Compound & Symmetry & Method & Result \\
\hline
K2Cr3As3 & Pm & r²SCAN & magnetic moment per atom 0.00 μB/atom \\
LiNiO2 & P21/c & r²SCAN & O-p weight at the VB edge 58 % \\